First-principles data

When BaThSnO (P4/nmm) is calculated with r²SCAN+rVV10, the density is 7.35 g/cm³, the energy above competing phases is 200 meV/atom, the cohesive energy is 5.60 eV/atom and the states at Fermi level is 0.37 per eV per atom.

When CuMo₂O₆ (P1̄) is calculated with r²SCAN, the density is 4.59 g/cm³, the energy above competing phases is 62 meV/atom, the cohesive energy is 5.36 eV/atom and the states at Fermi level is 0.17 per eV per atom.

When Sc₃Zr₆C₈ (P1) is calculated with r²SCAN, the density is 5.46 g/cm³, the energy above competing phases is 27 meV/atom, the cohesive energy is 7.17 eV/atom and the states at Fermi level is 0.13 per eV per atom.

We ran r²SCAN+rVV10 on CsCl-type CsBr and found that its density is 4.57 g/cm³, its energy above competing phases is -334 meV/atom and its cohesive energy is 3.19 eV/atom. Experiment gives it a density of 4.44 g/cm³ (Tl-activated scintillator) and a cohesive energy of 141.9 kcal/mol.

We ran r²SCAN on Y₅SiSe₄ (Immm) and found that its density is 5.40 g/cm³, its energy above competing phases is 26 meV/atom, its cohesive energy is 5.39 eV/atom and its states at Fermi level is 0.38 per eV per atom.

We ran r²SCAN on TiVRe₁₀N₆ (P6̄m2) and found that its density is 16.77 g/cm³, its energy above competing phases is 23 meV/atom, its cohesive energy is 6.74 eV/atom and its states at Fermi level is 0.30 per eV per atom.

When La₁₂PuIr₅O₃₆ (P1̄) is calculated with r²SCAN, the density is 7.12 g/cm³, the energy above competing phases is 22 meV/atom and the cohesive energy is 6.09 eV/atom.

We ran r²SCAN+rVV10 on NaLuSc₂In₂Se₆ (Cmcm) and found that its density is 5.48 g/cm³, its energy above competing phases is 51 meV/atom and its cohesive energy is 4.50 eV/atom.

We ran r²SCAN+rVV10 on GaAl₂N₃ (Cmc2₁) and found that its density is 4.29 g/cm³, its energy above competing phases is 2 meV/atom and its cohesive energy is 5.51 eV/atom.

When Sr₂Pd (R3̄m) is calculated with r²SCAN+rVV10, the density is 4.07 g/cm³, the energy above competing phases is 56 meV/atom, the cohesive energy is 3.16 eV/atom and the states at Fermi level is 0.34 per eV per atom.

We ran r²SCAN on Pt₈Sn (P3̄1m) and found that its density is 19.72 g/cm³, its cohesive energy is 5.57 eV/atom and its states at Fermi level is 1.127 per eV per atom.

When Mg6Cr2RhV9O24 (C2/m) is calculated with r²SCAN, the density is 4.46 g/cm³, the energy above competing phases is 44 meV/atom and the cohesive energy is 5.80 eV/atom.